Calculated properties

DFT-r2SCAN predicts that BaGeN2 [I-42d, No. 122] has a mean Bader charge on barium atoms of 1.43 e, a mean Bader charge on germanium atoms of 1.98 e and a mean Bader charge on nitrogen atoms of -1.70 e.
r2SCAN+rVV10 gives RhNbCa [P4/nmm, No. 129] a mean Bader charge on calcium atoms of 1.13 e, a mean Bader charge on niobium atoms of 0.74 e and a mean Bader charge on rhodium atoms of -1.80 e.
DFT-r2SCAN gives HfPt5Sb [P4/mmm] a mean Bader charge on hafnium atoms of 2.03 e, a mean Bader charge on platinum atoms of -0.58 e and a mean Bader charge on antimony atoms of 0.85 e.
r2SCAN+rVV10 predicts that Bi3YTe6 [P21/m, No. 11] has a mean Bader charge on yttrium atoms of 1.84 e, a mean Bader charge on bismuth atoms of 0.79 e and a mean Bader charge on tellurium atoms of -0.70 e.
r2SCAN+rVV10 gives C14H13NO6 [P-1, No. 2] a mean Bader charge on carbon atoms of 0.42 e, a mean Bader charge on hydrogen atoms of 0.22 e, a mean Bader charge on oxygen atoms of -1.22 e and a mean Bader charge on nitrogen atoms of -1.38 e.
r2SCAN+U predicts that CeAgMnF6 [P-31c] has a mean Bader charge on silver atoms of 0.81 e, a mean Bader charge on cerium atoms of 2.34 e, a mean Bader charge on manganese atoms of 1.64 e and a mean Bader charge on fluorine atoms of -0.80 e.
DFT-r2SCAN predicts that Co7Sc4Ge6 [Im-3m, No. 229] has a mean Bader charge on scandium atoms of 1.59 e, a mean Bader charge on cobalt atoms of -0.41 e and a mean Bader charge on germanium atoms of -0.58 e.
r2SCAN+U predicts that CrBiSbO6 [P42nm, No. 102] has a mean Bader charge on bismuth atoms of 2.28 e, a mean Bader charge on chromium atoms of 1.95 e, a mean Bader charge on antimony atoms of 3.05 e and a mean Bader charge on oxygen atoms of -1.21 e.
r2SCAN+rVV10 gives Sb2S [P-3m1] a mean Bader charge on antimony atoms of 0.43 e and a mean Bader charge on sulfur atoms of -0.86 e.
DFT-r2SCAN predicts that Ba2PdPtO6 [P-3m1] has a mean Bader charge on barium atoms of 1.65 e, a mean Bader charge on palladium atoms of 1.35 e, a mean Bader charge on platinum atoms of 1.45 e and a mean Bader charge on oxygen atoms of -1.02 e.
r2SCAN+rVV10 predicts that CoCs5O2Te [P4/mmm, No. 123] has a mean Bader charge on cesium atoms of 0.74 e, a mean Bader charge on cobalt atoms of 0.35 e, a mean Bader charge on oxygen atoms of -1.31 e and a mean Bader charge on tellurium atoms of -1.44 e.
r2SCAN+rVV10 gives C24H16HgMn2N4S6Sb2 [P-1, No. 2] a mean Bader charge on sulfur atoms of -0.93 e.